Simulation summary

r2SCAN, from the Fermi surface predicts that MgHf<sub>3</sub>N<sub>4</sub> (Pm-3m, no. 221) has a mean free-carrier plasma frequency ω<sub>pl</sub> of 6.73 eV.

DFT (r2SCAN) predicts that ordered In<sub>0.5</sub>Al<sub>0.5</sub>P (I2<sub>1</sub>2<sub>1</sub>2<sub>1</sub>, no. 24) has a modulus of rigidity of 42 GPa and a Young modulus of 107 GPa.

phonons alone in PBEsol, with the spins held in order, at 300 K gives Fe<sub>2</sub>Co<sub>3</sub>Al (P4/mmm, no. 123) a resistivity due to electron-phonon scattering at 300 K of 5.14 μΩ·cm and an electronic mean free path ℓ (300 K, phonon scattering only) of 30.3 nm.

hybrid DFT (HSE06) gives TiZnCu2S4 (I-4, #82) a calculated minimum direct band gap of 2.21 eV, a ρ of 3.97 g/cm³ and a signed distance to the hull of all other phases (positive above) of 52 meV per atom.

DFT (r2SCAN) gives Pd3SnO8 (C2/m) (temperature: 300) a c-axis lattice thermal conductivity at 300 K from the Boltzmann transport equation with r2SCAN of 18.73 W/mK.

DFT (r2SCAN) predicts that BeAl2HfN4 (Pc) has a hydrostatic piezoelectric charge coefficient of 4.3 pC/N, a maximum shear-mode piezoelectric charge coefficient of 20.2 pC/N and a maximum thickness-shear mode (TSM) coupling k² of 19.3 %.

AMSET without the carriers' screening of phonons (r2SCAN's bands fitted to HSE06's, with spin-orbit coupling) predicts that GeAsSe (Pnna) has an electron mobility at 600 K (AMSET) of 41 cm² V⁻¹ s⁻¹, an AMSET-calculated power factor (PF) at 600 K, maximised over electron concentration of 13.0 μW/(cm K²), a Seebeck coefficient calculated with AMSET at 600 K and an electron concentration of 10¹⁹ cm⁻³ of -347 μV K⁻¹, a peak n-type ZT at 600 K with an assumed lattice thermal conductivity of 0.53, an electron mobility μ<sub>e</sub> at 600 K along the second-highest-mobility axis (AMSET) of 37 cm² V⁻¹ s⁻¹ and a 1/τ<sub>POP</sub> (electrons, pure crystal, 600 K) of 80.1 per ps.

r2SCAN+D4 gives SiS (Pnma, no. 62) a volume of 22 Å3/atom.